Ca₅Sn₄O₁₃ member of the Ruddlesden-Popper homologous series, at equilibrium lattice parameters by DFT-PBEsol (remark: not checked against measurements) → energy change on forming from 4 perovskite CaSnO₃ + 1 rock-salt CaO 79.7 meV per formula unit